An O atom (bonded to 5 Zn; to 4 Zn without the defect; 4.00 Å from the defect) at an O vacancy holding one H (charge -1; as H on metal; the missing O was bonded to 4 Zn; nearest metals Zn at 1.9 Å, Zn at 2.0 Å, Zn at 2.1 Å, Zn at 2.2 Å and Zn at 3.4 Å) in amorphous oxide of Ga and Zn in the atomic ratio 1:5 was studied in LAK on r2SCAN geometries (remark: such values missed their lab check; a learned potential made the glass; it may ionize in a larger cell; metals trap two of the electrons, and in HSE06 such forms are almost never as stable as charge +1), where its ¹⁷O quadrupolar coupling constant C_Q equals -3.09 MHz.